Computed values

When Mn substituting for Ru at the unstable stacking fault for 1/3[-12-10] slip on (10-10) in ruthenium (Ru) (P6_3/mmc, #194) is calculated with RPBE on r²SCAN geometries (remark: not checked against measurements), the segregation energy at the site closest to the fault plane (negative = bound) is -0.129 eV and the E_seg at the most stable site near the fault, negative for binding is -0.188 eV.
When boron occupying the carbon site at a triple Shockley fault with (5,3) stacking on the (0001) plane of silicon carbide (SiC) (P6_3mc, #186) (polytype 4H, Zhdanov numbers along the outward normal of the Si face, net charge -1) is calculated with HSE06 on r²SCAN geometries (VASP) (remark: not checked against measurements; uncertain by about 0.01 eV from the potential step across the fault), the energy change on moving the guest from a bulk cubic site on its lower-energy side of the polar fault to the site nearest the fault plane (negative if bound) is 0.065 eV.
When substitutional Co on the Cu site at the (111) intrinsic stacking fault in copper (Cu) (Fm-3m, #225) is calculated with PBEsol on r²SCAN geometries (remark: not checked against measurements), the segregation energy at the site closest to the fault plane (negative = bound) is 0.048 eV and the E_seg at the most stable site near the fault, negative for binding is -0.009 eV.